First-principles data

| compound | space group | case | functional | remark | result |
|---|---|---|---|---|---|
| amorphous InGaZnO4 of low density (5.53 g/cm³) | - | In atom (bonded to 5 O at 2.07 to 2.28 Å), defect-free, quenched sample 2 | LAK on r²SCAN geometries | such values missed their lab check, which had only other elements; a learned potential made the glass; the sign means little, as η is near 1 | ¹¹⁵In quadrupolar coupling constant C_Q -96 MHz |
| W native oxide, modeled as a-WO$_3$ with 4.1 OH/nm² | - | reaction O-H* + MoO2Cl2 → O-MoO2Cl* + HCl at a full inhibitor layer of (dimethylamino)trimethylsilane (bound by SiMe3(NMe2) + H* → SiC3H9* + C2H7N; 2.7 per nm²), less one molecule per cell,, 1.46 nm² of surface per supercell | optB88-vdW//r²SCAN+rVV10 | not checked against measurements; one patch of a glass that a learned potential made | E$_{TS}$ relative to the separated reactants 0.58 eV; activation energy from the adsorbed state 1.40 eV; ΔE$_{TS}$ = E$_{TS}$(with inhibitor) − E$_{TS}$(without inhibitor), best site on each surface 0.86 eV; reaction energy to the adsorbed products, relative to the separated reactants 0.19 eV; energy of the separated products relative to the separated reactants 0.55 eV |
| wurtzite-type AlN with indium on 16.7% of the cation sites, filling adjoining basal planes sequentially | - | mechanically free, Al$_{40}$In$_8$N$_{48}$ cell, homogeneous polarity inversion along the layered hexagonal pathway | r²SCAN+rVV10 | - | volume per cation site (TS) 21.29 Å³; c/a ratio at the saddle point 1.281; computed band gap (at the transition state) 2.88 eV |
| the aqueous oxidation of the Si-H bond of Si(OSiH3)3-H (a cluster model of silicon's native oxide) by H2O2 with HCl | - | 3 further explicit waters, etchant at 1 mol/L, its parts already together, multistep oxidation | LC-ωPBE-D3(BJ)/SMD//B3LYP-D4 | this method missed its lab check; in ωB97M-V/SMD it lies below a neighboring minimum, so is no barrier from that side | G$_{rel}$ of the Si–O bond-forming, H-transfer transition state TS1 (25 °C, zero at separated reactants) 84.0 kJ mol⁻¹ |
| beta-Si$_3$N$_4$ | - | Zn atom occupying a Si lattice site ($\mathrm{Zn_{Si}}$), q = 0, S = 1, approx. Cs point group | DFT-HSE06 | - | integrated spin density summed over all N sites 1.97 electrons; integrated spin density summed over all Si sites 0.00 electrons; integrated spin density summed over all Zn sites 0.02 electrons |
| amorphous indium gallium oxide with an atomic In:Ga ratio of 1:2 | - | O atom (bonded to 1 In and 2 Ga; 3.15 Å from the defect) at an O vacancy holding two H (charge 0; as two H on metals; the missing O was bonded to 1 In and 2 Ga; nearest metals Ga at 1.9 Å, In at 2.4 Å, In at 3.1 Å, Ga at 3.3 Å and Ga at 3.4 Å) | DFT-r2SCAN | not checked against measurements; a learned potential made the glass; includes a lasting rearrangement of the glass; with the core hole its sign may differ | ΔE$_B$(O 1s, initial state) with respect to the pristine-film O average -0.67 eV; initial-state O 1s core-level shift (CLS) from the same atom's binding energy in the pristine structure -0.14 eV |
| hydroxylated monoclinic HfO$_2$ ($\bar{1}$11) facet with 2.3 terminal OH and 2.3 μ-OH groups per nm² | - | Hf atom (in C11H13Hf; bonded to 11 C, and to O of the surface) of the adsorbed product of the step O-H* + HfCp2Me2 → O-Hf(C5H5)2Me* + CH4, at a coverage of 0.76/nm² | PBEsol ΔSCF on r²SCAN+rVV10 geometries | its lab check passed, but had no case like this; the product may have lower forms; less sure for a transition metal in a compound | XPS chemical shift of Hf 4f7/2 from the substrate component -0.56 eV |
| reaction Ru(EtCp)2* → Ru(EtCp)* + (EtCp)* on Ru(0001) precovered with 5.0 O per nm² | - | slab area 1.59 × 10⁻¹⁴ cm² per cell | optB88-vdW//rev-vdW-DF2 | the same calculation in rev-vdW-DF2 missed its lab check on clean surfaces' barriers; a lower path, on which other bonds change too, may exist; the path may rise further; any barrier to entering the layer is left out; only an estimate, as no saddle converged | apparent activation barrier, referenced to the gas-phase reactant 0.26 eV |
| gas-phase reaction POF3 → PF2O + F | - | - | a collision-limit estimate on CCSD(T)//PBE0-D3(BJ) with Lindemann falloff | not checked against measurements | log10 of the upper limit to the rate constant in s⁻¹ at 300 °C in 100 Pa of N$_2$ -37.3 |
| Ru_6 cluster on α-cristobalite SiO$_2$(101) with 4.9 Si-CH$_3$ groups per nm² | - | minimum-energy configuration found, non-reacted with the surface | r²SCAN+rVV10 | this method missed its lab check; rests on an intact structure that is metastable against reacting with the surface | energy per atom to break the cluster up completely into isolated adatoms on the surface 2.69 eV; binding energy of one atom to the rest of the adsorbed cluster, relative to an isolated adatom (positive if bound) 3.84 eV; ΔE of fission into supported clusters of size 4 and 2 5.49 eV; ΔE of fission into supported clusters of size 3 and 3 5.38 eV |
| AlSc | Pm$\bar{3}$m | diffusion of interstitial H, highest-energy TS for 3D migration, H coordination: 2 Sc + 1 Al | DFT-r2SCAN | - | lower vibrational energy ħω of H perpendicular to the migration path (host atoms fixed) 103 meV; higher vibrational energy ħω of H perpendicular to the migration path (host atoms fixed) 238 meV |
| Mo | Im-3m | W on Mo's site | DFT-PBEsol | this method missed its lab check | V$_{rel}$ 0.4 Å³; formation energy sensitivity to equibiaxial tensile strain in the (110) plane, ∂E$_{form}$/∂ε -7 meV/%; dE_f/dε (uniaxial stress ∥ [100], tensile ε > 0) -3 meV/% |
| Al at the Ir/TiN coincidence phase boundary with (111) planes facing each other and N-terminated TiN | - | A = 1.02 nm² per solute, coincidence lattice of 16:13 surface meshes, azimuthal rotation 13.9°, TiN strained by 0.8% and 0.8% | DFT-r2SCAN | this method missed its lab check; an idealized interface, with no sites tried inside the TiN | Rice-Wang change in work of separation per solute atom, solute on the Ir fracture surface (negative if embrittling) 0.19 eV; change in work of separation per area for cleavage that leaves the solute on iridium 0.03 J m⁻² |
| single interstitial Mg atom in a-Ta$_4$N$_5$ | - | largest interstitial voids as initial sites, relaxed, arithmetic mean over sites | RPBE on r²SCAN geometries | not checked against measurements; a learned potential made the glass; the glass settled further at some sites | solution energy referenced to bulk Mg 0.02 eV |
| loss of F⁻ from NbF$_3$Cl$_2$ on gas-phase electron attachment to leave neutral NbF$_2$Cl$_2$ | - | - | r²SCAN-D4//ωB97X-D3(BJ) | not checked against measurements | thermodynamic threshold (T = 0 K) 1.84 eV |
| gas-phase ion-pair formation e⁻ + GaH2(OtBu) → GaH(OtBu)⁺ + H⁻ + e⁻ | - | - | CCSD(T)//ωB97X-D3(BJ) | not checked against measurements | thermodynamic threshold (T = 0 K) 9.37 eV |